Simulation summary

Task: estimate the HSE06 result for Ca3W2N6 [I4/mmm, #139].
Answer: calculated band gap 0.00 eV

Task: estimate the PBEsol result for the (110) surface of rock salt barium polonide (slab thickness = 5.0 Å).
Answer: calculated band gap 2.11 eV

Q: What does HSEsol+SOC give for the (100) surface of NbAu [Cmme, #67] (slab thickness = 7.2 Å)?
A: The calculated band gap is 0.00 eV.

Task: estimate the HSE06 result for the (11-20) surface of Sc3Zn2Ga [P-3m1, #164] (slab thickness = 9.3 Å).
Answer: calculated band gap 0.00 eV

Task: estimate the BEEF-vdW result for BaMo2F8 [Immm] (remark: not the ground state).
Answer: calculated band gap 1.42 eV

Task: estimate the sX-LDA result for Sc2Ga3AlN6 [Cmmm, #65].
Answer: calculated band gap 1.40 eV

Task: estimate the HSE12s result for the (001) surface of Ba5P4 [Cmce, #64] (slab thickness = 16.7 Å).
Answer: calculated band gap 1.13 eV

Task: estimate the HSE06 result for the (001) surface of Zr3Zn4In2 [C2/m, #12] (slab thickness = 14.7 Å).
Answer: calculated band gap 0.00 eV

Q: What does SOGGA give for the (11-20) surface of YScCSe [P63mc] (9.0 Å film)?
A: The calculated band gap is 0.31 eV.

Q: What does PBEsol give for the (010) surface of Ba6PN2 [C2/m, #12] (slab thickness = 4.1 Å)?
A: The calculated band gap is 0.00 eV.

Q: What does HSE06 give for a (11-20) film of Sr2AsI (about 9 Å thick (on the ordered crystal's own axes), with P for the outermost As)?
A: The calculated band gap is 1.81 eV.

Q: What does HSE06 give for Sc6Ru5 [Immm, #71]?
A: The calculated band gap is 0.00 eV.

Task: estimate the vdW-DF-cx result for LaTaO4 [C2/c].
Answer: calculated band gap 3.93 eV

Task: estimate the mBEEF result for the (100) surface of ordered Hf0.5Ti0.5TaGe [I4mm, #107] (slab thickness = 7.6 Å).
Answer: calculated band gap 0.00 eV

Q: What does HSE06 give for Gd2OS2 [P2_1/c, #14]?
A: The calculated band gap is 3.19 eV.

Task: estimate the HSE06 result for WCo5Al4 [P4/mmm, #123].
Answer: calculated band gap 0.00 eV

Task: estimate the r2SCAN result for a (001) thin film of SrCo4Ge6 (~8 Å thick, indexed on the ordered crystal's axes, outermost Ge replaced by Si) (remark: doubtful: the gap is so narrow that the bands may be crossed or inverted).
Answer: calculated band gap 0.09 eV

Task: estimate the PBEsol result for the (001) surface of LaCrF6 [Fm-3m, #225] (slab thickness = 4.2 Å).
Answer: calculated band gap 0.96 eV

Q: What does HSE12s give for Be2H3BO5 [P1, #1]?
A: The calculated band gap is 7.80 eV.

Q: What does HISS+SOC give for Zn5S2SeTe2 [R3m]?
A: The calculated band gap is 1.31 eV.

Task: estimate the r2SCAN result for LaIrGe [P6_3/mmc, #194].
Answer: calculated band gap 0.00 eV
When LaIrGe (tI12 (LaPtSi), I41md) is measured, the band gap is 0 eV (a metal, no gap).

Task: estimate the PBEsol result for the (100) surface of Hg2ZnO3 [Cmc2_1, #36] (slab thickness = 5.3 Å).
Answer: calculated band gap 1.53 eV

Task: estimate the PBEsol result for the (100) surface of ScRhPtIn [I-4m2, #119] (slab thickness = 6.4 Å).
Answer: calculated band gap 0.00 eV

Q: What does r2SCAN+D3(BJ) give for HfTaS3Se [Pm, #6]?
A: The calculated band gap is 0.00 eV.